First-principles data

Formula	System	Functional	Remark	mag. moment on the HfCl4 (atomic spheres, 20.04 fs) [μ_B]	mag. moment on the HfCl4 (atomic spheres, 41.04 fs) [μ_B]	mag. moment on the HfCl4 (atomic spheres, 71.04 fs) [μ_B]	mag. moment on the HfCl4 (atomic spheres, 107.04 fs) [μ_B]	mag. moment on the HfCl4 (atomic spheres, 155.04 fs) [μ_B]	mag. moment on the HfCl4 (atomic spheres, 215.04 fs) [μ_B]
initially bare amorphous HfO2, then modified (O replaced by 2 Cl: 2.5 per nm²)	recoil ejection of HfCl4 from the surface, kick along the outward normal to the group HfCl4 as a whole with ligands that it shared with its neighbours, which has 2 Hf-O and 4 Cl-Hf bonds to the surface and whose Hf lies 2.38 Å below the highest atom, 1.19 nm² cell at 0 K, one trajectory after a recoil of 12.88 eV	r2SCAN molecular dynamics	may be off, as the trajectory didn't conserve energy well; a learned potential made the glass	0.00	0.00	0.00	0.00	0.00	0.00